Task: estimate the PBEsol result for rhombohedral Pb$_{6}$HgS$_{6}$Se [R3m] (remark: without LO-TO splitting).
Answer: highest optical phonon frequency at Γ 243 cm^-1

Task: estimate the PET-OMat-S (machine-learned potential) result for cubic Cu$_{6}$MgAl [Fm$\bar{3}$m] (remark: without LO-TO splitting).
Answer: highest optical phonon frequency at Γ 321 cm^-1

Task: estimate the SevenNet-0 (machine-learned potential) result for WPt5 [P-62m] (+2% uniaxial strain along [1-100]) (remark: without LO-TO splitting).
Answer: highest optical phonon frequency at Γ 126 cm^-1

Task: estimate the PBEsol result for rhombohedral Ta$_{2}$GaC [R$\bar{3}$m] (remark: without LO-TO splitting).
Answer: highest optical phonon frequency at Γ 700 cm^-1

Q: What does PET-OMAD-S (machine-learned potential) give for cotunnite-type PbBr2 [Pnma] (at 6 GPa) (remark: without LO-TO splitting)?
A: The highest optical phonon frequency at Γ is 160 cm^-1.

Task: estimate the HSE06 result for hexagonal Zr$_{2}$N$_{2}$Te [P6$_{3}$/mmc] (at 10 GPa) (remark: without LO-TO splitting).
Answer: highest optical phonon frequency at Γ 656 cm^-1

Q: What does PBEsol give for orthorhombic RhCu$_{2}$Al$_{3}$ [Cmmm] (remark: without LO-TO splitting)?
A: The highest optical phonon frequency at Γ is 340 cm^-1.

Q: What does PBEsol give for tetragonal TiNbWAl [P4mm] (remark: without LO-TO splitting)?
A: The highest optical phonon frequency at Γ is 310 cm^-1.

Q: What does vdW-DF3-opt1 give for trigonal TiSn$_{2}$O$_{6}$ [P$\bar{3}$1m] (in the unit cell of ZrSn$_{2}$O$_{6}$) (remark: without LO-TO splitting)?
A: The highest optical phonon frequency at Γ is 611 cm^-1.

Task: estimate the PET-MAD-S 1.6 (machine-learned potential) result for In2Ga3As4Bi [I-4m2] (remark: without LO-TO splitting).
Answer: highest optical phonon frequency at Γ 257 cm^-1

Q: What does r²SCAN give for cubic Sc$_{3}$Zr [Pm$\bar{3}$m] (remark: without LO-TO splitting)?
A: The highest optical phonon frequency at Γ is 209 cm^-1.

Q: What does r²SCAN give for trigonal LiRuF$_{6}$ [P312] (remark: without LO-TO splitting)?
A: The highest optical phonon frequency at Γ is 655 cm^-1.